Simulation summary

crystal & symmetry & system & method & result \\
\hline
InB5N6 & P-6m2 & - & rVV10 & cell volume per atom 11.6 Å3/atom \\
TiSSe & P3m1, no. 156 & at the lattice parameters of HfSSe & PBE+D3(BJ) & bulk elastic modulus 14 GPa \\